Computed values

Compound	Case	Method	Remark	Atoms-in-molecules (AIM) charge of the reacting Ru atom at the transition state [e]	Atoms-in-molecules (AIM) charge of the reacting C atom at the transition state [e]	Atoms-in-molecules (AIM) charge of the reacting H atom at the transition state [e]
bare Ru(0001) surface	reaction Mn(EtCp)2 → C14H17Mn* + H* (by C-H scission; Mn(EtCp)2 = bis(ethylcyclopentadienyl)manganese), 1.01 nm² cell	r2SCAN+rVV10	crowded by its periodic images	0.10	-0.26	-0.04